Simulation summary

LAK on r2SCAN geometries predicts that an O atom (bonded to 1 In and 3 Zn at 1.97 to 2.10 Å) in amorphous indium zinc oxide with an atomic In:Zn ratio of 1:5 (defect-free, quenched sample 6) (remark: such values missed their lab check; a learned potential made the glass) has an oxygen-17 quadrupolar coupling C_Q of 2.47 MHz.
LAK on r2SCAN geometries gives an O atom (bonded to 3 In and 1 Ga; 3.91 Å from the defect) at an O vacancy (charge +2; the missing O was bonded to 2 In and 1 Ga; nearest metals Ga at 2.1 Å, In at 2.4 Å, In at 2.4 Å, Zn at 2.9 Å and In at 3.5 Å) in amorphous oxide with a metal composition of In:Ga:Zn = 10:1:1 (remark: such values missed their lab check; a learned potential made the glass) an oxygen-17 quadrupolar coupling C_Q of -2.19 MHz.
LAK on r2SCAN geometries predicts that an O atom (bonded to 2 In and 2 Zn; 3.60 Å from the defect) at interstitial H (charge +1; as a hydroxyl; nearest metals Zn at 2.5 Å, Zn at 2.6 Å, Zn at 2.6 Å, Zn at 2.7 Å and Zn at 2.9 Å) in amorphous indium zinc oxide with an atomic In:Zn ratio of 1:2 (remark: such values missed their lab check; a learned potential made the glass) has an oxygen-17 quadrupolar coupling C_Q of 2.23 MHz.
r2SCAN with semicore states gives an O atom (bonded to 2 In and 1 Ga at 1.84 to 2.25 Å) in amorphous In-Ga-Zn oxide (In:Ga:Zn = 1:3:2) (defect-free, quenched sample 8) (remark: such values missed their lab check; a learned potential made the glass) an oxygen-17 quadrupolar coupling C_Q of 5.17 MHz.
LAK on r2SCAN geometries gives an O atom (bonded to 3 Ga at 1.87 to 1.98 Å) in amorphous gallium zinc oxide with an atomic Ga:Zn ratio of 5:1 (defect-free, quenched sample 4) (remark: such values missed their lab check; a learned potential made the glass) an oxygen-17 quadrupolar coupling C_Q of 4.86 MHz.
DFT (r2SCAN) predicts that an O atom (bonded to 2 Ga and 1 Zn; 2.64 Å from the defect) at interstitial H (charge +1; as a hydroxyl; nearest metals Zn at 2.3 Å, Zn at 2.3 Å, Ga at 2.4 Å, Zn at 2.5 Å and Ga at 3.0 Å) in amorphous Ga-Zn oxide (Ga:Zn = 1:1) (remark: such values missed their lab check; a learned potential made the glass) has an oxygen-17 quadrupolar coupling C_Q of 4.81 MHz and an asymmetry parameter η of the electric field gradient tensor of 0.11.
DFT (r2SCAN) predicts that an O atom (neighbours Ga at 1.83 Å (which has 4 O), Ga at 1.92 Å (5 O), In at 2.14 Å (5 O); 2.6 Å from the defect) at an O vacancy holding one H (charge +1; as H on metal; the missing O was bonded to 1 In and 2 Ga; nearest metals Ga at 2.0 Å, In at 2.1 Å, Ga at 3.0 Å, Ga at 3.1 Å and Ga at 3.6 Å) in amorphous In-Ga oxide (In:Ga = 1:5) (remark: such values missed their lab check; a learned potential made the glass) has an oxygen-17 quadrupolar coupling C_Q of 6.61 MHz and an asymmetry parameter η of the electric field gradient tensor of 0.41.
DFT (r2SCAN) gives an O atom (bonded to 3 In; 3.19 Å from the defect) at interstitial H (charge -1; as a hydroxyl; nearest metals Ga at 2.4 Å, In at 2.8 Å, Zn at 2.9 Å, Zn at 3.0 Å and Ga at 3.6 Å) in amorphous oxide with a metal composition of In:Ga:Zn = 3:2:1 (remark: such values missed their lab check; a learned potential made the glass; it may ionize in a larger cell; metals trap two of the electrons, and in HSE06 such forms are almost never as stable as charge +1; includes a lasting rearrangement of the glass) an oxygen-17 quadrupolar coupling C_Q of 5.33 MHz and an asymmetry parameter η of the electric field gradient tensor of 0.35.
LAK on r2SCAN geometries predicts that an O atom (bonded to 3 In; 2.93 Å from the defect) at an O vacancy holding one H (charge +1; as H on metal; the missing O was bonded to 3 In and 1 Ga; nearest metals In at 2.1 Å, In at 2.1 Å, Ga at 2.4 Å, In at 2.6 Å and In at 3.6 Å) in amorphous indium gallium oxide with an atomic In:Ga ratio of 3:1 (remark: such values missed their lab check; a learned potential made the glass) has an oxygen-17 quadrupolar coupling C_Q of 4.70 MHz.
r2SCAN with semicore states predicts that an O atom (bonded to 1 In and 3 Ga at 1.90 to 2.19 Å) in amorphous indium gallium oxide with an atomic In:Ga ratio of 1:2 (defect-free, quenched sample 7) (remark: such values missed their lab check; a learned potential made the glass; the sign means little, as η is near 1) has an oxygen-17 quadrupolar coupling C_Q of 2.77 MHz.
DFT (r2SCAN) predicts that an O atom (bonded to 2 In and 1 Zn; 2.81 Å from the defect) at an O vacancy (charge 0; the missing O was bonded to 3 In and 1 Zn; nearest metals In at 1.7 Å, Zn at 1.9 Å, In at 2.5 Å, In at 2.6 Å and In at 3.2 Å) in amorphous oxide with a metal composition of In:Ga:Zn = 2:1:3 (remark: such values missed their lab check; a learned potential made the glass; includes a lasting rearrangement of the glass) has an oxygen-17 quadrupolar coupling C_Q of 5.57 MHz and an asymmetry parameter η of the electric field gradient tensor of 0.51.
LAK on r2SCAN geometries predicts that an O atom (bonded to 1 In, 1 Ga and 1 Zn; 3.11 Å from the defect) at an O vacancy holding one H (charge -1; as H on metal; the missing O was bonded to 2 In and 2 Zn; nearest metals Zn at 1.7 Å, Zn at 1.9 Å, In at 2.4 Å, Zn at 2.5 Å and Ga at 3.2 Å) in amorphous oxide with a metal composition of In:Ga:Zn = 3:1:1 (remark: such values missed their lab check; a learned potential made the glass; it may ionize in a larger cell; metals trap two of the electrons, and in HSE06 such forms are almost never as stable as charge +1; includes a lasting rearrangement of the glass) has an oxygen-17 quadrupolar coupling C_Q of 3.67 MHz.